{"formula": "gaseous Ir(CO)(NH3)", "case": "name: ammine(carbonyl)iridium", "xc": "ωB97M-V//ωB97X-D3(BJ)", "Ir 6s character of the vertically ionized orbital [%]": 50, "Ir 5d character of the vertically ionized orbital [%]": 46, "root-mean-square (RMS) radius of the orbital from which the electron is removed in vertical ionization [Å]": 1.5}